Simulation summary

r2SCAN+rVV10 predicts that TlCuZrTeS2 [Cmcm] has a 5s orbital population per Te atom (occupied states) of 1.7, a centroid of the occupied Te 5s PDOS (EF = 0) of -11.92 eV, a 5p orbital population per Te atom (occupied states) of 4.5, a centroid of the occupied Te 5p PDOS (EF = 0) of -3.35 eV, a 3p orbital population per S atom (occupied states) of 4.7 and a centroid of the occupied S 3p PDOS (EF = 0) of -4.06 eV.
DFT-r2SCAN gives YZrNi4 [F-43m] a ħω_p of 3.36 eV, a root-mean-square Fermi velocity of 2.85 ×10⁵ m/s and a ρλ of 13.4 ×10⁻¹⁶ Ω m².